First-principles data

We ran r2SCAN+D3(BJ) on Hf<sub>2</sub>ThO<sub>3</sub>I<sub>6</sub> (space group Cm, monoclinic) and found that its average nearest-neighbor distance around Th (CN = 3) is 2.356 Å and its average nearest-neighbor distance around Hf (CN = 3) is 2.123 Å.